TiSi₂O₆ in C222 (biaxially strained by +2% in the (001) plane, cell otherwise fixed) was studied in CHGNet 0.3.0 (machine-learned potential), where its elastic strain energy equals 8.181 meV atom⁻¹ and its avg. in-plane stress (+ = tension) equals 3.994 GPa.
Within PBE, ReSTe in F-43m (+1.5% biaxial strain in the (001) plane) is found to have an elastic strain energy of 3.579 meV atom⁻¹ and an avg. in-plane stress (+ = tension) of 1.691 GPa.
Within rigid-ion Morse (force field), MgO in Fm-3m ((001) biaxial strain, ε = +2%) is found to have an elastic strain energy of 7.068 meV atom⁻¹ and an avg. in-plane stress (+ = tension) of 5.642 GPa.
Within PBEsol, In₂TeS in Fmmm (uniaxial strain ε = -0.8% along [001]) is found to have an elastic strain energy of 0.307 meV atom⁻¹ and a uniaxial stress (tension positive) of -0.269 GPa.
Within PBEsol, a sheet of BiSbS3 (+1.5% uniaxial strain in its plane, at right angles to a shortest lattice vector) is found to have an elastic strain energy of 1.289 meV atom⁻¹ and a uniaxial membrane stress (negative in compression) of 1.066 N/m.
YZr₂Ni₃Al₃ in Imm2 ((001) biaxial strain, ε = -2.4%) was studied in PBE (remark: doubtful), where its elastic strain energy equals 13.07 meV atom⁻¹.
antifluorite K₂OsBr₆ (uniaxial strain ε = -2% along [001]) was studied in PET-OMat-S (machine-learned potential), where its elastic strain energy equals 0.398 meV atom⁻¹ and its uniaxial stress (tension positive) equals -0.189 GPa.
Within SevenNet-l3i5 (machine-learned potential), LuCoGa₅ in P4/mmm (uniaxial strain ε = -2% along [001]) is found to have an elastic strain energy of 1.959 meV atom⁻¹ and a uniaxial stress (tension positive) of -1.827 GPa.
CaMnBi₂ in P4/nmm (+4.5% [110]/[001] shear strain) was studied in MACE-MPA-0 (machine-learned potential) (remark: not the ground state), where its elastic strain energy equals 3.453 meV atom⁻¹ and its stress in shear equals 0.875 GPa.
Within RPBE+D3, GeSi₄C₅ in Cm (uniaxial strain ε = +3% along [010]) (remark: doubtful: it includes the strain energy of another functional's geometry) is found to have an elastic strain energy of 8.283 meV atom⁻¹.
Within GFN1-xTB (tight binding), WMoS₂Se₂ in P3m1 ((0001) biaxial strain, ε = +1%) is found to have an elastic strain energy of 2.173 meV atom⁻¹ and an avg. in-plane stress (+ = tension) of 1.872 GPa.
WTa₃O₈ in Cmmm ((001) biaxial strain, ε = +3%) was studied in PET-OMat-S (machine-learned potential), where its elastic strain energy equals 25.41 meV atom⁻¹ and its avg. in-plane stress (+ = tension) equals 11.15 GPa.
HgZnS₂ in P3m1 ((0001) biaxial strain, ε = +1.6%) was studied in LDA, where its elastic strain energy equals 3.528 meV atom⁻¹ and its avg. in-plane stress (+ = tension) equals 1.723 GPa.
Within r2SCAN, clinoenstatite (MgSiO₃) ((010) biaxial strain, ε = -0.8%) is found to have an elastic strain energy of 1.085 meV atom⁻¹ and an avg. in-plane stress (+ = tension) of -2.116 GPa.
Within GFN1-xTB (tight binding), Si₃Ge₂Sn in Imm2 ((001) biaxial strain, ε = +1%) is found to have an elastic strain energy of 1.551 meV atom⁻¹ and an avg. in-plane stress (+ = tension) of 1.013 GPa.
BaCaSb₄ in Pm ((001) biaxial strain, ε = +1.6%) was studied in PBE, where its elastic strain energy equals 2.706 meV atom⁻¹ and its avg. in-plane stress (+ = tension) equals 0.811 GPa.
Within PET-OMat-S (machine-learned potential), InGaNSb in P3m1 ((0001) biaxial strain, ε = -1%) is found to have an elastic strain energy of 1.763 meV atom⁻¹ and an avg. in-plane stress (+ = tension) of -1.258 GPa.
Within PET-OMat-S (machine-learned potential), InGaPSb in P3m1 (-1.2% biaxial strain in the (0001) plane) is found to have an elastic strain energy of 2.930 meV atom⁻¹ and an avg. in-plane stress (+ = tension) of -1.424 GPa.
SnGeS2Se2 in Pm (+0.8% uniaxial strain along [001]) was studied in PBE+D3(BJ), where its elastic strain energy equals 0.486 meV atom⁻¹ and its uniaxial stress (tension positive) equals 0.863 GPa.
Within PBE, YScO₃ in P6₃/mmc ((0001) biaxial strain, ε = +3%) is found to have an elastic strain energy of 18.98 meV atom⁻¹ and an avg. in-plane stress (+ = tension) of 7.082 GPa.
Within MACE-MPA-0 (machine-learned potential), Sr₂ScNbO₆ in Amm2 (biaxially strained by +3% in the (010) plane, cell otherwise fixed) is found to have an elastic strain energy of 20.44 meV atom⁻¹ and an avg. in-plane stress (+ = tension) of 7.073 GPa.
Within PBEsol, In₂CS in P3m1 ((0001) biaxial strain, ε = +1%) is found to have an elastic strain energy of 2.128 meV atom⁻¹ and an avg. in-plane stress (+ = tension) of 1.727 GPa.
GeSb₂SeTe₃ in R3m (biaxially strained by +1.6% in the (0001) plane, cell otherwise fixed) was studied in rev-vdW-DF2, where its elastic strain energy equals 4.531 meV atom⁻¹ and its avg. in-plane stress (+ = tension) equals 1.542 GPa.
Within MACE-MPA-0 (machine-learned potential), KHg in P-1 ((001) biaxial strain, ε = +3%) is found to have an elastic strain energy of 3.047 meV atom⁻¹ and an avg. in-plane stress (+ = tension) of 0.387 GPa.